Computed values

[HSE06 on r²SCAN+rVV10 geometries] polar o-phase of Hf0.5Zr0.5O2 (Pca2₁), biaxially strained (-1%) (111) film, single Hf16Zr16O64 SQS, coherent polarization reversal by exchange of the polar and nonpolar spacer layers: computed E_gap (at the transition state) = 6.04 eV
[r2SCAN] F-43m 3C-SiC with 1.56% N occupancy of the Si site (7.6×10²⁰ cm⁻³), ordered doping, neutral 3m-symmetry centers, lattice parameters constrained to undoped r2SCAN values, excluding spin-orbit coupling (remark: not checked against measurements): computed mean energy of the majority-spin N p level in the gap (above the valence band edge) = 1.00 eV, computed bottom of the majority-spin N p level in the gap (above the valence band edge) = 0.81 eV, computed top of the majority-spin N p level in the gap (above the valence band edge) = 1.08 eV, filling fraction of the majority-spin N p impurity level within the gap = 100 %, share on N of the majority-spin N p level in the gap = 36 %
[RPBE//rev-vdW-DF2] AlCl4* → AlCl3* + Cl* on Al/Co-terminated CoAl(110) (remark: this method puts whole depositions too far uphill; a bond is so stretched that an adsorbate may be little more than its pieces): reaction energy relative to isolated adsorbed species, without coadsorbate interactions = -0.12 eV
[r²SCAN on r²SCAN+rVV10 geometries] Ru(0001), with a quarter layer of O in hcp hollows (2×2), N atom (bonded to O, and to Ru of the surface) of intact adsorbed NO, coverage 0.99 per nm²: initial-state Bader charge of N (no core hole) = 0.19 e, N Bader charge (core-hole state, incl. hole charge) = -0.33 e, adsorbate's uptake of Bader electrons in response to core ionisation (overstates the charge transfer) = 1.09
[detailed balance with unit sticking on rev-vdW-DF2] HMe-amd adsorbed on Si-terminated NiSi2(111), HMe-amd: N,N'-dimethylacetamidine (remark: this method missed its lab check on binding energies): desorption rate constant at 200 °C, log10(k/s⁻¹) = 3.6, desorption rate constant at 300 °C, log10(k/s⁻¹) = 6.1, desorption rate constant at 400 °C, log10(k/s⁻¹) = 7.8
[HISS + one-dimensional multiphonon theory with HSE06 coupling] monoclinic hafnium oxide, Te replacing O, 4-fold Hf-coordinated O site, mean distance 2.20 Å, total magnetic moment 1 μB for q = +3 and 0 μB for q = +2, metastable configuration for q = +2 (remark: it has rearranged away from the named sites; one charge is never the lowest (negative U); other routes probably dominate; such values missed their lab check badly, and real capture can be far faster): direct multiphonon electron capture cross-section at 300 K, charge state +3 = 4.9e-23 cm²
[PBE0-D3(BJ)] the gas-phase reaction SiMe3F → SiMe2F + Me: Si-C internuclear distance to the outgoing ligand in the undissociated reactant = 1.860 Å, total bond order to the leaving ligand (Wiberg-Mayer analysis) = 0.87, inverse compliance constant of the breaking bond = 297 N/m, Bader charge of the leaving ligand in the reactant = -0.70 e, De (frozen fragment geometries) = 435 kJ mol⁻¹
[rev-vdW-DF2] Ti(N(CH3)2)2(NH2)Cp adsorbed on N/Ti-terminated TiN(100) (remark: some starts fell apart, so it may be short-lived): longest C–C bond in the adsorbed species = 1.46 Å
[B2GP-PLYP-D3(BJ)//ωB97X-D3(BJ)] gas-phase electron-impact dissociative ionization GeH2(OH) + e⁻ → H⁺ + GeH(OH) + 2e⁻ (remark: not checked against measurements): thermodynamic threshold (T = 0 K) = 15.33 eV
[ωB97M-V//ωB97X-D3(BJ)] gaseous RhCp(NH3), name: ammine(cyclopentadienyl)rhodium: Rh 4d character of the vertically ionized orbital = 46 %, C 2p character of the vertically ionized orbital = 37 %, Rh 5s character of the vertically ionized orbital = 12 %, RMS radius of the vertically ionized orbital = 1.8 Å
[PBEsol] wurtzite AlN with a Sc cation site fraction of 41.7% and every dopant column along c fully occupied, stress-free Al28Sc20N48 supercell, coherent polarization reversal via the layered hexagonal structure: switched charge density along c divided by two (Ps) = 97.4 μC/cm2
[LAK ΔSCF on r²SCAN geometries] non-crystalline In-Zn oxide of metal composition In:Zn = 1:3, In atom (with a share of the trapped electrons; neighbours O at 2.11, 2.14 and 2.15 Å; nearest metal Zn at 2.59 Å; 2.41 Å from the defect) at interstitial H (charge -1; as a hydroxyl; nearest metals In at 2.4 Å, Zn at 2.5 Å, Zn at 2.6 Å, Zn at 2.8 Å and Zn at 2.9 Å) (remark: not checked against measurements; a learned potential made the glass; it may ionize in a larger cell; metals trap two of the electrons, and in HSE06 such forms are almost never as stable as charge +1; includes a lasting rearrangement of the glass; without the cell's charged background, about 0.2 eV higher per unit of positive charge): In 3d XPS binding energy shift vs. the mean over In atoms in the defect-free film = -0.60 eV